{"compound": "InGaZnO4 (amorphous)", "system": "O atom (neighbours Ga at 1.89 Å (which has 4 O), Zn at 1.95 Å (4 O), In at 2.30 Å (6 O), In at 2.50 Å (5 O); 3.98 Å from the defect) at an O vacancy (charge +2; the missing O was bonded to 3 In and 1 Zn; nearest metals In at 2.1 Å, Zn at 2.2 Å, In at 2.4 Å, In at 2.9 Å and Ga at 3.0 Å), broadening of 1 eV, energy axis shifted so the ZnO peak matches experiment", "method": "r2SCAN with half a core hole", "remark": "not checked against measurements; a learned potential made the glass", "oxygen K-edge photoabsorption cross section at peak 1 of 3 [Mb]": 1.14, "absolute height of the 2nd of 3 peaks in the oxygen K-edge absorption spectrum [Mb]": 0.90, "O K-edge NEXAFS cross section at the 3rd of 3 maxima [Mb]": 0.79}
{"compound": "a-In-Ga-O (cation ratio In:Ga = 1:1)", "system": "O atom (neighbours Ga at 1.93 Å (which has 4 O), In at 2.08 Å (5 O), In at 2.22 Å (6 O), In at 2.32 Å (6 O); 2.05 Å from the defect) at an O vacancy (charge +2; the missing O was bonded to 4 In; nearest metals In at 2.1 Å, In at 2.2 Å, In at 2.5 Å, In at 2.7 Å and Ga at 3.7 Å), broadening of 1 eV, energy axis shifted so the ZnO peak matches experiment", "method": "r2SCAN with half a core hole", "remark": "not checked against measurements; a learned potential made the glass", "oxygen K-edge photoabsorption cross section at peak 1 of 3 [Mb]": 1.42, "absolute height of the 2nd of 3 peaks in the oxygen K-edge absorption spectrum [Mb]": 1.00, "O K-edge NEXAFS cross section at the 3rd of 3 maxima [Mb]": 0.47}